DFT results

We ran r2SCAN on ScSe<sub>2</sub> in C2/m and found that its calculated band gap is 1.4 eV.